- Si3GeSn2 in Imm2, neutral Sn vacancy (next to 2 Si and 2 Sn), 30-atom cell, from the pure elements: PBEsol (remark: doubtful: it includes the strain energy of another functional's geometry) formation enthalpy 1.15 eV
- Nb2CN(10-10) surface in R-3m, 4.5 Å thick layer: PBEsol density of states N(E) averaged over approximately E_F ± 0.2 eV 0.656 states/eV per atom
- NiO in R-3m, neutral O-site vacancy (V_O), simulation box of 28 atoms: PBEsol net spin magnetic moment per cell 0.000 μB, highest spin moment of any atom 1.263 μB
- Co2VTiSi2 in Pmn21: PET-MAD-S 1.6 (machine-learned potential) mean atomic volume 12.2 Å³/atom
- WMo3N4 in P-6m2: PBE density of states N(E) averaged over approximately E_F ± 0.4 eV 0.387 states/eV per atom
- ZnHgCdS3(010) surface in Imm2, 5.9 Å thick layer: LDA theoretical VBM–CBM gap 1.32 eV
- Ga6P5As in P3m1, neutral P-site vacancy (V_P) (site 2 of 5), simulation box of 36 atoms: r2SCAN mean radial displacement of the defect's first coordination shell (positive outward) -0.178 Å, greatest distance moved by any host atom 0.254 Å
- Al3GaPAs3(010) surface in Cm, 4.0 Å thick layer: WC E_vac − E_CBM 3.80 eV
- Sn3S2Se4 in Cm, 2D slab, 1 monolayer: MACE-MPA-0+D3(BJ) (machine-learned potential) enthalpy of formation -0.36 eV atom⁻¹
- GeSi2N4(010) surface in P21/m, 4.4 Å thick layer: PBEsol IP 5.97 eV
- W2GeSi3(110) surface in P4mm, 4.6 Å thick layer: r2SCAN work function Φ 4.67 eV
- Mg3NP(100) surface in Pnma, 11.8 Å thick layer: LDA (remark: doubtful: it includes the strain energy of another functional's geometry) specific surface energy 1.36 J/m2